Within DFT (r2SCAN), PdRh2S4 (space group Fd-3m, No. 227) is found to have a shortest Pd–S distance of 2.34 Å and a shortest Rh–S distance of 2.37 Å.

MnPd8As2 (space group Cm) was studied in DFT (r2SCAN), where its calculated band gap equals 0.0 eV.

Mg2MnNbN4 (space group P2/m, No. 10) was studied in hybrid DFT (HSE06), where its calculated band gap equals 0.0 eV.

Within DFT (r2SCAN), La2Bi2O7 (space group P21, No. 4) is found to have a band gap pressure coefficient of -12.5 meV/GPa, a calculated dE_g/d ln V of 1.31 eV, a calculated V(∂Eg^dir/∂V) of 1.31 eV and a B of 105 GPa.

Within DFT (r2SCAN), Y4NS3 (space group I4/mmm) is found to have an average Bader volume per Y atom of 15.0 Å³, an average Bader volume per N atom of 19.3 Å³ and an average Bader volume per S atom of 26.1 Å³.

Within DFT (r2SCAN), Sr2AgGa4Ge3 (space group P-4m2) is found to have a formation energy of -0.4 eV atom⁻¹.

Within r²SCAN+rVV10, KTmSe2 (space group R-3m, No. 166) (remark: 4f levels left out) is found to have a hull distance of 0.0 meV atom⁻¹ and a density of 5.50 g cm⁻³.

Within r²SCAN+U, EuBi2 (space group Cmcm, No. 63) is found to have a mean Eu spin moment together with the spin it induces in its surroundings of 7.03 μB.

Within DFT (r2SCAN), Y3Al (space group P63/mmc) is found to have an unscreened intraband plasma energy of 2.62 eV, a smallest principal value of unscreened ħω_p of 2.41 eV, a lowest bulk plasmon energy of 12.53 eV, a negative of the ratio of the real to the imaginary part of the permittivity at 633 nm of 0.09, a solar absorptance of an opaque sample of 45 % and a daylight transmittance of a 10 nm film of 29 %.

Mg2Ag2Zn5Al (space group P4/mbm) was studied in DFT (r2SCAN), where its volume-normalised absorption cross-section of a small spherical particle in water over 400–700 nm equals 7.7 μm²/μm³ and its volume-normalised absorption cross-section of a small spherical particle in water over 700–1350 nm equals 1.7 μm²/μm³.

Within DFT (r2SCAN), Pd16SbP5 (space group P-1) is found to have a formation energy of -0.5 eV atom⁻¹.

SrCr3(BO3)4 (space group R32) was studied in r²SCAN+U, where its shear modulus equals 75.6 GPa, its Young's modulus equals 199 GPa, its Poisson's coefficient ν equals 0.31, its density equals 4.03 g cm⁻³, its B equals 165 GPa and its universal anisotropy factor AU equals 1.3.

Within r²SCAN+rVV10, C32H28N2O6S2 (space group P-1, No. 2) is found to have an energy separation between the two highest valence bands of 0.08 eV.

Sc4GaSiN2 (space group P-6m2) was studied in DFT (r2SCAN), where its formation energy equals -1.3 eV atom⁻¹.

Within DFT (r2SCAN), CuGe2SiAs4 (space group Fmm2, No. 42) is found to have a shear modulus of 21.4 GPa, a Young's modulus of 57.4 GPa, a Poisson's coefficient ν of 0.34, a density of 5.05 g cm⁻³, a B of 54.1 GPa and a universal anisotropy factor AU of 4.4.

CaNi2Pt (space group R-3m, No. 166) was studied in DFT (r2SCAN), where its mean atoms-in-molecules (AIM) charge on Ca equals 1.34 e, its mean atoms-in-molecules (AIM) charge on Ni equals -0.20 e and its mean atoms-in-molecules (AIM) charge on Pt equals -0.95 e.